DFT results

Calculations on silver sodium nitrite (Fdd2) with r²SCAN yield a mean onsite force constant of the sodium atoms of 44 N/m, a mean onsite force constant of the silver atoms of 67 N/m, a mean onsite force constant of the nitrogen atoms of 612 N/m and a mean onsite force constant of the oxygen atoms of 347 N/m.